First-principles data

| Compound | Space group | Case | Method | Remark | Result |
|---|---|---|---|---|---|
| orthorhombic RbAgH$_{2}$Cl$_{4}$ | I222 | - | DFT (r2SCAN) | - | effective mass of electrons 0.48 mₑ |
| trigonal SrBiPO$_{6}$ | P312 | - | DFT (PBEsol) | - | effective mass of electrons 0.45 mₑ |
| tetragonal Cs$_{3}$RbTe$_{2}$ | P-4m2 | +0.75% (001) biaxial strain | DFT (r2SCAN) | without LO-TO splitting | ω$_{max}$(Γ) 78 cm-1 |
| trigonal Ba$_{2}$NiPdO$_{6}$ | P3m1 | - | PBEsol+U | - | bulk modulus 71 GPa |